DFT results

r²SCAN+rVV10 gives C17H14O3 in P-1 a computed electronic band gap of 2.18 eV.